First-principles data

1. tetragonal ordered ZnSe0.5Te0.5 (I-42d): PBEsol incompressibility 57 GPa
2. BrCl (Cmcm): r²SCAN+D3(BJ) incompressibility 12 GPa
3. YFe6Si6 (P6/mmm): PET-OMat-S (machine-learned potential) incompressibility 167 GPa
4. monoclinic As4BCs6Ga (C2): PET-OMat-S (machine-learned potential) (remark: doubtful: it relaxed to a cell whose proportions differ from the given one's by over 8%) incompressibility 10 GPa